DFT results

- B₂Al₂NP₃ in No. 156: AM05 density of states within about 0.2 eV of the Fermi energy 0.089 states/eV per atom
- zircon VGdO₄, under uniaxial strain of +0.5% in the [110] direction: DFT-r2SCAN maximum local spin moment 6.750 μB
- V4WC4N in R-3m, on the lattice of Ti4WC4N: DFT-r2SCAN density of states within about 0.2 eV of the Fermi energy 0.577 states/eV per atom
- tantalum chromium carbide (Ta₄Cr₃C₇) in No. 146, up-up-down spin configuration: DFT-PBEsol net spin moment 0.11 μB/atom
- calcium cobalt ruthenium germanide (CaCoRuGe₂) in No. 22, F222 configuration: DFT-PBEsol density of states within about 0.4 eV of the Fermi energy 0.557 states/eV per atom, ΔE relative to the I4̄m2 configuration -5.646 meV per atom
- Fe8Cd in I4/mmm: PET-OMat-S (machine-learned potential) formation enthalpy 0.15 eV/atom
- Pb₃Ge₅Se₂Te₆ in No. 8: DFT-HSE06 computed min. direct gap 0.540 eV
- intermetallic ZrAu₄ in No. 87, biaxially strained by +2% in the (001) plane, cell otherwise fixed: DFT-PBEsol density of states within about 0.2 eV of the Fermi energy 0.380 states/eV per atom, E_strain 14.45 meV per atom, ⟨σ∥⟩ (tension positive) 6.254 GPa